[r2SCAN+rVV10] hydroxylated (101) face of α-cristobalite (SiO2) bearing 4.9 Q³ silanols per nm², etch step (*O)SiF2(CH3) + HF(g) → *OH + SiF3(CH3)(g) (HF breaking the last Si-O back bond), periodic slab with a lateral area of 1.63 nm²: position of the slab's highest filled level prior to reaction, with the vacuum level set to zero = -8.14 eV, vacuum-referenced lowest unoccupied eigenvalue of the slab prior to the step = -1.44 eV, transition-state shift in the cell's outward dipole moment, referenced to the surface before the step = -0.31 e Å
[r2SCAN+rVV10] AlN(10-10) with each topmost Al capped by one OH and each topmost N by one H, etch step *Al + *OH + HF(g) + HF(g) → *Al-F + HF(g) + H2O(g) (HF turning OH into H2O, with a second HF as the proton's relay), periodic slab with a lateral area of 0.93 nm² (remark: the surface is metastable, as it has a lower form): E_HOMO − E_vac of the slab (after the step, any gaseous product desorbed) = -7.17 eV, lowest unoccupied eigenvalue of the reacted slab, referenced to the vacuum level, with no gas-phase products present = -2.06 eV, change in outward dipole moment per cell after the reaction step and removal of any gaseous product, relative to the surface before the step = -0.11 e Å